DFT results

Ba2SrO3 (Fddd), Cl incorporated on the O sublattice (Cl_O) (site 1 of 2), 1/12 substitution | MACE-MPA-0 (machine-learned potential) | energy of substitution 1.25 eV
CaMg2MnSe4 (Fmmm), P incorporated on the Se sublattice (P_Se) (next to 1 Ca, 4 Mg and 1 Mn), 1/16 substitution | LDA (remark: doubtful: it includes the strain energy of another functional's geometry) | energy of substitution 1.80 eV
Ti3Ta4SiC4 (P3m1), Mo substituting for Ta (site 1 of 4), 1 in 16 | r2SCAN+SOC (remark: doubtful: it includes the strain energy of another functional's geometry) | energy of substitution 0.38 eV
K3NaZn2Sn2 (Pm), Cs incorporated on the K sublattice (Cs_K) (site 3 of 3), 1/12 substitution | PET-OMat-S (machine-learned potential) | energy of substitution 0.13 eV
CoAgAl2 (I-4m2), Mn incorporated on the Co sublattice (Mn_Co), 1/9 substitution | GGA-PBEsol | energy of substitution 0.54 eV
chalcopyrite copper gallium disulfide, Na incorporated on the Ga sublattice (Na_Ga), 1/8 substitution | PET-OMat-S (machine-learned potential) | energy of substitution 0.81 eV
Pb3O4 (lead tetroxide) (Pbam), Zn incorporated on the Pb sublattice (Zn_Pb) (site 2 of 2), 1/12 substitution | rev-vdW-DF2 | energy of substitution 0.44 eV
trirutile WV2O6, Mn incorporated on the vanadium sublattice (Mn_V), 1/8 substitution | GGA-PBEsol | energy of substitution 1.78 eV